Computed values

r²SCAN gives TiTaFe2 (P4/mmm) an E_form of -0.13 eV atom⁻¹.